Calculated properties

At the PBEsol on r²SCAN+rVV10 geometries level, anatase TiO2:Nd,Ta (1 Nd and 1 Ta at Ti sites, 8-formula-unit cell) (most stable of the configurations tested, unstressed, P1 space group, axes in the ideal anatase setting with a ≤ b) (remark: this method missed its lab check) shows a high-frequency dielectric constant along a of 6.10, an ε∞ along b of 5.98 and an ε∞ along c of 5.48.
According to transition-state theory on r²SCAN+rVV10, butanoic acid adsorbed on non-crystalline Al2O3 with 7.2 surface OH groups per square nanometer (10 Pa gas pressure, 1.11 nm² cell) (remark: not checked against measurements; one patch of a glass that a learned potential made; the slab has a lower form) has a log10(equilibrium coverage) of the molecularly adsorbed species at 250 °C, as a fraction of sites and with reactions neglected of -0.3.
At the LAK level, orthorhombic RuB2 (DFT-r2SCAN optimised structure, a0 < c0 < b0) shows a ⟨vF⟩ of 5.49 ×10⁵ m/s.
According to PBE0-D3(BJ)//ωB97X-D3(BJ), the gas-phase dissociative ionization e⁻ + Co(O2CH) → Co⁺ + O2CH + 2 e⁻ (remark: not checked against measurements) has a thermodynamic threshold (T = 0 K) of 11.36 eV.
According to r²SCAN+rVV10, a freestanding HfO2 membrane with (011) faces and 8 cation layers, derived from the polar oIII polymorph (Pca2_1) (polar axis along c, under -1.5% biaxial strain, 1 OH⁻ adsorbed on the positive surface and 1 H⁺ on the negative surface per 36 Å² cell) (remark: not checked against measurements) has a projection of the mid-slab polar displacement onto its bulk direction, normalized by the bulk magnitude of 106 %, a magnitude of the cation off-centring relative to the anions, parallel to the surface, at the centre of the film of 0.216 Å and a cation off-centering with respect to the anion sublattice in the middle of the film, toward the positive face of 0.226 Å.
According to CCSD(T)//ωB97X-D3(BJ), the ligand-exchange pathway from InCl3 + AlH3 to InHCl2 + AlH2Cl in the gas phase (remark: not checked against measurements) has a ΔHr(T = 298 K) of -72.6 kJ mol⁻¹.
According to r²SCAN, a Ga atom (with a share of the trapped electrons; neighbours O at 1.80 and 1.89 Å; nearest metal Ga at 2.46 Å; 3.21 Å from the defect) at interstitial H (charge -1; as a hydroxyl; nearest metals Zn at 2.4 Å, Ga at 2.5 Å, In at 2.5 Å, In at 2.8 Å and Ga at 3.2 Å) in InGaZnO4 (amorphous, low density, 5.53 g/cm³) (remark: such values missed their lab check; a learned potential made the glass; metals trap two of the electrons, and in HSE06 such forms are almost never as stable as charge +1; includes a lasting rearrangement of the glass) has a ⁷¹Ga quadrupole coupling constant (C_Q) of 58.6 MHz and an EFG asymmetry parameter η of 0.79.
According to r²SCAN+rVV10, ZrO2 (polar orthorhombic, Pca2_1) co-doped with Y on 6.25% and Si on 3.12% of cation sites, with charge-compensating vacancies on 1.56% of the O sublattice (fully relaxed, one Zr29Y2SiO63 special quasirandom structure (SQS), single-domain, x_1 along the long axis and x_3 along P, with P referenced to fluorite) (remark: not checked against measurements) has a piezoelectric charge coefficient (d31) of 0.3 pm/V, a piezoelectric charge coefficient (d32) of -3.0 pm/V, a piezoelectric charge coefficient (d15) of 2.5 pm/V and a piezoelectric charge coefficient (d24) of 13.2 pm/V.
At the r²SCAN+rVV10 level, orthorhombic Pca2_1 HfO2:Y (6.25% of cation sites) with compensating vacancies on 1.56% and additional uncompensated vacancies on 3.12% of the O sites (fully relaxed, one Hf30Y2O61 special quasirandom structure (SQS), single-domain, x_1 along the long axis and x_3 along P, with P referenced to fluorite) (remark: not checked against measurements; an electronic state is unsure) shows a piezoelectric charge coefficient (d33) of -3.0 pm/V, a piezoelectric charge coefficient (d31) of -1.6 pm/V, a piezoelectric charge coefficient (d32) of -1.7 pm/V, a piezoelectric charge coefficient (d15) of -1.8 pm/V, a piezoelectric charge coefficient (d24) of 6.1 pm/V and an effective d33,f of a film clamped by its substrate, along c of -4.10 pm/V.
According to PBEsol on rescaled r²SCAN geometries, a self-supporting film (orientation (11-20), thickness 0.65 nm) of MoP (P-6m2, hexagonal) (conduction along [0001] at 300 K, 4 atomic planes thick) (remark: not checked against measurements) has a width-normalized ballistic conductance at ΔEF = -0.2 eV of 6.86 G₀/nm, a width-normalized ballistic conductance at ΔEF = -0.1 eV of 6.03 G₀/nm, a width-normalized ballistic conductance at ΔEF = +0.1 eV of 5.45 G₀/nm and a width-normalized ballistic conductance at ΔEF = +0.2 eV of 5.77 G₀/nm.
At the harmonic transition-state theory on r²SCAN+rVV10//rev-vdW-DF2 level, the bond scission of adsorbed C2H5 that gives CH3* and CH2* on the Al-terminated (110) surface of Al3Ta (remark: the same calculation in rev-vdW-DF2 missed its lab check on barriers) shows a log10 of the forward rate constant in s⁻¹ at 200 °C of -8.3, a log10 of the forward rate constant in s⁻¹ at 300 °C of -4.6, a log10 of the forward rate constant in s⁻¹ at 400 °C of -1.9 and a lg(k_rev/s⁻¹) at 300 °C, site-normalised, unit coverages of -3.9.
According to PBEsol ΔSCF on r²SCAN+rVV10 geometries, a C atom (in C2H4O; bonded to 3 H and C) of reacted MeCHO (inserted into a surface Si-Si bond) on dimerized Si(100) (2×1) fully covered by OH/H pairs, one per dimer, with the OH groups in line along one side of the row (0.85 nm⁻² coverage) (remark: not checked against measurements; other products may be lower) has a core-level C 1s binding-energy shift (relative to C bonded to 3 H and C in gaseous MeCHO) of -2.14 eV.
According to GGA-PBEsol, a (111) superlattice of perovskite SrTiO3 and CaZrO3 (3 and 1 cation planes in turn, stress-free, space group R3, pseudocubic axes a ≤ b ≤ c) (remark: not checked against measurements; the cell is polar, so this may be a frozen ferroelectric's response; omits the quantum motion that keeps real SrTiO3 non-polar) has an ionic polarization calculated from formal charges of 23.0 μC/cm2.
According to PBE0-D3(BJ)/SMD//B3LYP-D4, aqueous-phase Si–O bond scission in the SiO2 cluster model Si(OSiH3)3-OH by HF in the presence of HCl (3 additional explicit water molecules, 1 M preassociated etchant, associative pathway) (remark: this method missed its lab check) has a ΔG‡ at 25 °C (maximum rise in G from the reactants or any prior minimum) of 70.0 kJ mol⁻¹ and a log10 of the per-bond transition state theory rate in s⁻¹ at 25 °C with 1 M preformed etchant complex of 0.5.
At the CCSD(T)//ωB97X-D3(BJ) level, gaseous AlCl3 (name: aluminium trichloride) shows a VIE of 12.07 eV and an adiabatic IE of 11.54 eV.
At the rev-vdW-DF2 level, the reaction CNH2* → NH2* + C* on Al-terminated θ-CuAl2(001) (remark: this method missed its lab check) shows a reaction barrier measured from the adsorbed reactant of 0.81 eV.
At the r²SCAN+rVV10 level, monoclinic P21/c Hf0.5Zr0.5O2 co-doped with La (3.12%) and Ta (3.12%) on the cation sublattice (no applied stress, one SQS realization with cell contents Hf15Zr15LaTaO64) shows a β of 98.9 degrees and a cell volume normalised by the number of cation sites of 34.85 Å^3.
According to r²SCAN+rVV10, the reaction N-H* + Hf(MeCp)2Me2 → N-Hf(MeCp)2Me* + CH4 (Hf(MeCp)2Me2 = dimethylbis(methylcyclopentadienyl)hafnium) on amorphous Si3N4 film surface with NH2 and NH site densities of 4.3 and 4.3 nm⁻², respectively (2.33 nm² supercell) (remark: its edge-sharing tetrahedra may be unusually reactive; one patch of a glass that a learned potential made; the slab has a lower form) has a Hf–N bond length of the newly formed bond in the product of 2.06 Å.
At the ωB97M-V//ωB97X-D3(BJ) level, the gas-phase dissociation ZrCp → Zr + Cp (remark: not checked against measurements; a ground state's spin is unsure; an atom's spin-orbit lowering may be too small) shows a bond dissociation energy at 0 K of 3.98 eV.
According to rev-vdW-DF2, dissociation of adsorbed TiCl3 into TiCl2* and Cl* on Si-terminated C54 TiSi2(111) (remark: this method puts whole depositions too far uphill) has a ΔEr (each adsorbed species calculated separately) of 0.05 eV.
According to r²SCAN, a H interstitial in fcc Cu (in the most stable geometry along its diffusion pathway) (remark: the same calculation in PBEsol missed its lab check) has a relaxation volume of 2.6 Å^3.
According to r²SCAN-D4/SMD//B3LYP-D4, Si–O bond cleavage in Si(OSiH3)2F-OSiH3 (a cluster model of SiO2) by aqueous F⁻ in the presence of NH4⁺ (3 additional explicit water molecules, 1 M preassociated etchant, associative pathway) (remark: this method missed its lab check; the change with temperature is unreliable) has a log10 of the per-bond transition state theory rate in s⁻¹ at 80 °C with 1 M preformed etchant complex of 2.5.
At the HSE level, an As dangling bond (backed by one As, one Ga and one In) with added Cl near the interface of Al2O3 on As-terminated In0.5Ga0.5As(001) (0.9 Å into the In0.5Ga0.5As from interface 1, the upper As-terminated (001) face of In0.5Ga0.5As against Al2O3) (remark: one site in one model; shallow levels aren't counted; a lower structure may be missing; the passivant doesn't stay bonded at the defect; the defect moves or rebonds away from this site) shows a lowest-energy charge state with the Fermi level at the In0.5Ga0.5As valence band edge of -1 e and an equilibrium charge state with EF at the conduction band edge of In0.5Ga0.5As of -2 e.
According to r²SCAN+rVV10//rev-vdW-DF2, the reaction WH2Cp2* → WH2(Cp)* + (Cp)* on W(110) (remark: the same calculation in rev-vdW-DF2 missed its lab check; the barrier may be too low, as DFT didn't follow the whole path; the barrier may be far too high, as the path may not begin at the reactant's lowest pose; it probably has a faster way to split) has a reaction barrier measured from the adsorbed reactant of 0.41 eV and a transition-state level on the energy profile, with the gas-phase reactant as zero of -5.12 eV.